DFT results

With phonons alone in r2SCAN, at 300 K, we obtain for Au1 Pd4 Se2 Tl3 (No. 139) a mean free path of conduction electrons at room temperature with the r2SCAN meta-GGA of 3.3 nm.

With phonons alone in r2SCAN, at 300 K, we obtain for CaAg2Ge2 (I4/mmm) a mean free path of conduction electrons at room temperature with the r2SCAN meta-GGA of 13.9 nm.

Calculations on Ge1 Te2 Zr2 (No. 166) with phonons alone in r2SCAN, at 300 K yield a mean free path of conduction electrons at room temperature with the r2SCAN meta-GGA of 12.1 nm.

Calculations on Ru1 Ta2 Tc2 Zr1 (No. 65) with phonons alone in r2SCAN, at 300 K yield a mean free path of conduction electrons at room temperature with the r2SCAN meta-GGA of 36.0 nm.